Cu2O [Pn-3m], point defect Be_{Cu}, atoms exchanged with reservoirs of the pure elements; rev-vdW-DF2 with HSE06 band edges (remark: not checked against measurements); formation energy (E_F = E_g/2): -1.61 eV; favored charge state for the Fermi level at the gap center: 1 e
alpha-Al2O3 [R-3c], point defect Na_{Al}, defects of charge -2 at 1×10²⁰ cm⁻³, no scattering by free electrons or holes, mean over crystal directions; HSE06 (partly with r2SCAN force constants) + T-matrix and Boltzmann transport (remark: the same calculation in r2SCAN missed its lab check on dopants that give free carriers; the defect's scattering is probably a little low); LTC at 300 K with a 20 nm boundary MFP: 11.2 W m⁻¹ K⁻¹; LTC at 300 K with a 100 nm boundary MFP: 18.3 W m⁻¹ K⁻¹; LTC at 300 K with a 1000 nm boundary MFP: 27.0 W m⁻¹ K⁻¹
CF2 on chlorinated m-HfO2(-111) with 2.3 on-top and 6.9 bridge-bonded Cl per nm², coverage 0.76 per nm², reacted: split into CFCl (with Cl from the surface, on Hf) and F (on Hf), 1 C-F bond opened; RPBE-D3//r2SCAN+rVV10 (remark: not checked against measurements; other products may be lower); reactive adsorption energy from the gas (negative if exothermic): -0.63 eV
SiF3I adsorbed on Ni/Si-terminated NiSi(010) (axes b < a < c); detailed balance with unit sticking on r2SCAN+rVV10//rev-vdW-DF2 (remark: the same calculation in rev-vdW-DF2 missed its lab check on binding energies); log10(k_des/s⁻¹) at 200 °C: 11.7; log10(k_des/s⁻¹) at 300 °C: 12.4; log10(k_des/s⁻¹) at 400 °C: 12.8
amorphous In-Ga-Zn oxide (In:Ga:Zn = 1:1:4), O atom (neighbours Zn at 2.08 Å (which has 4 O), Zn at 2.12 Å (5 O), In at 2.15 Å (6 O), In at 2.18 Å (6 O)), defect-free, quenched sample 2, 1 eV broadening, energy scale calibrated to ZnO's measured peak; r2SCAN with a full core hole (remark: not checked against measurements; a learned potential made the glass); O K-edge absorption intensity at the top of peak 1 of 3 (as a cross section): 1.03 Mb; O K-edge XANES peak height (absolute cross section, 2nd of 3 peaks): 0.65 Mb; O K-edge absorption cross section at the 3rd of 3 peaks: 0.70 Mb
gaseous AlF; ωB97M-V//PBE0-D3(BJ); ground-state spin multiplicity (2S+1): 1
amorphous Ga2O3, mean spectrum of 8 random O atoms, defect-free, quenched sample 1, 1 eV broadening, energy scale calibrated to ZnO's measured peak; LAK with a full core hole on r2SCAN geometries (remark: not checked against measurements; a learned potential made the glass); cross-section at the top of the only O K-edge NEXAFS peak: 0.99 Mb
Pt(111)/wz-Al0.67Sc0.33N(0001)/Pt(111) heterostructure under short-circuit conditions, thickness 10 cation planes, cation-ordered alloy (zigzag chains of the less abundant cation), fcc-Pt strained in plane to the ferroelectric, atomically sharp interfaces, monodomain; TASK on r2SCAN+rVV10 geometries (remark: the same calculation in HSE06 missed its lab check); Schottky barrier for electrons Φ_Bn (P away from the contact): 2.37 eV; n-type SBH (polarization into the interface): 2.71 eV; hole SBH at the interface on the tail side of the polarization vector: 1.60 eV; φ_Bp at the interface where P points from the film into the electrode: 1.27 eV
Ge [Fd-3m], Cr interstitial at an extrinsic (111) SF, q = +1, with respect to the lowest-energy site in the bulk; PBEsol on rescaled r2SCAN geometries (VASP) (remark: not checked against measurements); E_site at d = 0.5 Å from the fault center (next to 4 Ge): -0.040 eV; E_site at d = 3.3 Å from the fault center (next to 6 Ge): -0.007 eV
amorphous 4:2:3 indium-gallium-zinc oxide, Zn atom (neighbours O at 2.00, 2.02, 2.03 and 2.47 Å; H at 1.66 Å; nearest metal Zn at 3.00 Å; 1.66 Å from the defect) at interstitial H (charge -1; as H on metal; nearest metals Zn at 1.7 Å, In at 2.0 Å, Zn at 2.4 Å, Ga at 3.2 Å and In at 3.2 Å); HSE06 ΔSCF on r2SCAN geometries (remark: not checked against measurements; a learned potential made the glass; usually not the lowest form at this charge; without the cell's charged background, about 0.2 eV higher per unit of positive charge); Zn 2p core-level binding energy shift relative to the Zn average in the defect-free film: -0.22 eV
gaseous Ru(CO)⁺, quartet, cation of: carbonylruthenium; ωB97X-D3(BJ); net atomic charge of ruthenium in the Hirshfeld scheme: 0.86 e; net Hirshfeld charge on coordinated CO: 0.14 e; Hirshfeld atomic spin population of ruthenium: 2.97; integrated spin density on the CO ligand (Hirshfeld partitioning): 0.03
surface-bound cyclohexa-1,3-diene on the (321) facet of Mo, chd: 1,3-cyclohexadiene; optB88-vdW//rev-vdW-DF2 (remark: the same calculation in rev-vdW-DF2 missed its lab check on binding energies); ΔG of adsorption at 200 °C and a pressure of 10 Pa, harmonic adsorbate model: -1.56 eV; ΔG of adsorption at 300 °C and a pressure of 10 Pa, harmonic adsorbate model: -1.29 eV; ΔG of adsorption at 400 °C and a pressure of 10 Pa, harmonic adsorbate model: -1.02 eV